HSE06 run on cubic GaP, substitutional hafnium impurity at the gallium site, charge -1, spin 1, about C3v symmetry, nucleus: P with 4 Ga at 2.35 to 2.36 Å, 5.98 Å from the atom with the most spin, mean of 6 alike (remark: the isotropic part lacks core polarization) finished: isotropic hfcc a(³¹P) = 13.0 MHz, ³¹P dipolar HFC A_dip (A∥ = A_iso + 2A_dip) = 0.79 MHz